r2SCAN on r2SCAN+rVV10 geometries run on clean NiSi(010) surface (indexed in Pnma with b as the shortest axis), P atom (bonded to 3 H, and to Ni of the surface) of intact adsorbed PH3, coverage 0.89 per nm² (remark: the thin slab distorts; the surface is metastable, as it has a lower form; at best metastable, as a reacted form is lower) finished: ground-state q_Bader(P) = 1.53 e, final-state Bader charge of P, including the core-hole charge = 0.27 e, ΔN_Bader of the adsorbate (core-hole state minus ground state, overestimates charge transfer) = 0.67
r2SCAN meta-GGA run on zinc-blende GaP [F-43m], As on Ga's site, charge 0 finished: avg. Bader charge (4 P sites, 2.5 Å from defect center) = -0.70 e, avg. Bader charge (3 Ga sites, 3.8 Å from defect center) = 0.80 e, avg. Bader charge (8 Ga sites, 3.9 Å from defect center) = 0.80 e
r2SCAN on r2SCAN+rVV10 geometries run on bare RuAl(110), P atom (bonded to 3 H, and to Ru of the surface) of intact adsorbed PH3, coverage 1.00 per nm² (remark: at best metastable, as a reacted form is lower) finished: ground-state q_Bader(P) = 1.57 e, final-state Bader charge of P, including the core-hole charge = 0.24 e, ΔN_Bader of the adsorbate (core-hole state minus ground state, overestimates charge transfer) = 0.77
r2SCAN meta-GGA run on 4H-SiC, P–F complex (P_Si–F_i), 4H polytype, charge 0, on the Si site with 4 C at 1.88 to 1.89 Å, atom: P with 4 C at 1.82 to 1.85 Å, part of the defect finished: P Bader charge q (ground state) = 2.16 e